DFT-PBEsol run on Ba2TiTaO6 (space group Fm-3m, cubic), Ta_Ti×, 40-atom cell, from the pure elements (remark: doubtful) finished: defect formation energy = 1.47 eV
DFT-r2SCAN run on ordered ZnS0.5Se0.5 (space group P1, triclinic), Zn_Se× (site 2 of 3), 36-atom cell, from the pure elements finished: defect formation energy = 4.79 eV